CaZnOS in No. 186, at T = 300 K | DFT-r2SCAN | ω at 50% κph accumulation (100 nm grains) 97 cm⁻¹ | ω at 90% κph accumulation (100 nm grains) 266 cm⁻¹